First-principles data

Task: estimate the DFT-r2SCAN result for tetragonal NiPdCu₄ [P4/mmm, #123].
Answer: interband ε_2 at 3 eV 9.3 and interband ε_2 at 5 eV 6.0

Q: What does DFT-r2SCAN give for cubic Y₄InGa₁₂ [Im-3m, #229]?
A: The interband ε_2 at 3 eV is 16 and the interband ε_2 at 5 eV is 6.8.

Q: What does DFT-r2SCAN give for monoclinic La₂Ru₂Ga₂C [C2/m, #12]?
A: The interband ε_2 at 0.5 eV is 39, the interband ε_2 at 0.75 eV is 24, the interband ε_2 at 1 eV is 21, the interband ε_2 at 1.25 eV is 18, the interband ε_2 at 1.5 eV is 18 and the interband ε_2 at 2 eV is 18.

Q: What does r²SCAN+rVV10 give for hexagonal Ba₂CuAuSb₂ [P-6m2, #187]?
A: The interband ε_2 at 3 eV is 7.7 and the interband ε_2 at 5 eV is 8.3.

Q: What does DFT-r2SCAN give for tetragonal MgRuSn [I4mm, #107]?
A: The interband ε_2 at 3 eV is 17 and the interband ε_2 at 5 eV is 12.

Q: What does DFT-r2SCAN give for orthorhombic ScIr₆Ga₅ [Cmmm, #65]?
A: The interband ε_2 at 0.5 eV is 30, the interband ε_2 at 0.75 eV is 30, the interband ε_2 at 1 eV is 27, the interband ε_2 at 1.25 eV is 22, the interband ε_2 at 1.5 eV is 18 and the interband ε_2 at 2 eV is 17.

Task: estimate the DFT-r2SCAN result for monoclinic Li₄Cd [C2/m, #12].
Answer: interband ε_2 at 3 eV 5.3 and interband ε_2 at 5 eV 1.7

Q: What does DFT-r2SCAN give for trigonal Ag₅HgSbO₆ [P-31c, #163]?
A: The interband ε_2 at 0.5 eV is 0.36, the interband ε_2 at 0.75 eV is 0.55, the interband ε_2 at 1 eV is 0.66, the interband ε_2 at 1.25 eV is 1.6, the interband ε_2 at 1.5 eV is 1.8 and the interband ε_2 at 2 eV is 2.6.

Q: What does DFT-r2SCAN give for monoclinic ScAu₅ [C2/m, #12]?
A: The interband ε_2 at 3 eV is 17 and the interband ε_2 at 5 eV is 7.1.

Q: What does DFT-r2SCAN give for orthorhombic SrCa₄Mg₂ [Cmmm, #65]?
A: The interband ε_2 at 3 eV is 3.0 and the interband ε_2 at 5 eV is 2.2.

Q: What does DFT-r2SCAN give for Sc3PdSi3 [C2/m]?
A: The interband ε_2 at 0.5 eV is 61, the interband ε_2 at 0.75 eV is 42, the interband ε_2 at 1 eV is 30, the interband ε_2 at 1.25 eV is 16, the interband ε_2 at 1.5 eV is 14 and the interband ε_2 at 2 eV is 16.

Q: What does DFT-r2SCAN give for CaNi2Al [P63/mmc]?
A: The interband ε_2 at 0.5 eV is 9.7, the interband ε_2 at 0.75 eV is 4.7, the interband ε_2 at 1 eV is 18, the interband ε_2 at 1.25 eV is 17, the interband ε_2 at 1.5 eV is 11 and the interband ε_2 at 2 eV is 10.

Task: estimate the DFT-r2SCAN result for cubic MgRh₄Se₈ [F-43m, #216].
Answer: interband ε_2 at 3 eV 12 and interband ε_2 at 5 eV 6.3

Q: What does DFT-r2SCAN give for cubic ScRh₂Sb [Fm-3m, #225]?
A: The interband ε_2 at 0.5 eV is 9.4, the interband ε_2 at 0.75 eV is 13, the interband ε_2 at 1 eV is 11, the interband ε_2 at 1.25 eV is 9.3, the interband ε_2 at 1.5 eV is 15 and the interband ε_2 at 2 eV is 12.

Q: What does DFT-r2SCAN give for hexagonal Y₃Rh₂IrZn₃ [P-62m, #189]?
A: The interband ε_2 at 3 eV is 14 and the interband ε_2 at 5 eV is 6.9.

Task: estimate the DFT-r2SCAN result for tetragonal Sr₂PdAu₃As₄ [P-4m2, #115].
Answer: interband ε_2 at 3 eV 9.3 and interband ε_2 at 5 eV 7.1

Q: What does r²SCAN+rVV10 give for trigonal Ta₂CSe₂ [P-3m1, #164]?
A: The interband ε_2 at 3 eV is 10 and the interband ε_2 at 5 eV is 9.8.

Q: What does r²SCAN+rVV10 give for SrLa2SbN [P4/mmm]?
A: The interband ε_2 at 0.5 eV is 24, the interband ε_2 at 0.75 eV is 22, the interband ε_2 at 1 eV is 11, the interband ε_2 at 1.25 eV is 8.1, the interband ε_2 at 1.5 eV is 4.6 and the interband ε_2 at 2 eV is 2.5.

Q: What does DFT-r2SCAN give for orthorhombic Ba₂PdCu₃ [Fmmm, #69]?
A: The interband ε_2 at 0.5 eV is 14, the interband ε_2 at 0.75 eV is 16, the interband ε_2 at 1 eV is 21, the interband ε_2 at 1.25 eV is 20, the interband ε_2 at 1.5 eV is 15 and the interband ε_2 at 2 eV is 12.

Q: What does DFT-r2SCAN give for orthorhombic CuScZrSe₄ [Imma, #74]?
A: The interband ε_2 at 3 eV is 5.8 and the interband ε_2 at 5 eV is 7.9.

Task: estimate the DFT-r2SCAN result for Ba2CaMg3Sn4 [P-4m2].
Answer: interband ε_2 at 0.5 eV 19, interband ε_2 at 0.75 eV 9.7, interband ε_2 at 1 eV 6.8, interband ε_2 at 1.25 eV 6.0, interband ε_2 at 1.5 eV 11 and interband ε_2 at 2 eV 17

Q: What does DFT-r2SCAN give for tetragonal Zr₂MnAu [P4/mmm, #123]?
A: The interband ε_2 at 0.5 eV is 39, the interband ε_2 at 0.75 eV is 37, the interband ε_2 at 1 eV is 24, the interband ε_2 at 1.25 eV is 27, the interband ε_2 at 1.5 eV is 27 and the interband ε_2 at 2 eV is 21.

Q: What does DFT-r2SCAN give for trigonal Sc₃Sb₂S [P-3m1, #164]?
A: The interband ε_2 at 0.5 eV is 13, the interband ε_2 at 0.75 eV is 28, the interband ε_2 at 1 eV is 13, the interband ε_2 at 1.25 eV is 8.9, the interband ε_2 at 1.5 eV is 12 and the interband ε_2 at 2 eV is 14.

Task: estimate the DFT-r2SCAN result for LaNi2Ir [R3m].
Answer: interband ε_2 at 0.5 eV 34, interband ε_2 at 0.75 eV 42, interband ε_2 at 1 eV 41, interband ε_2 at 1.25 eV 32, interband ε_2 at 1.5 eV 25 and interband ε_2 at 2 eV 19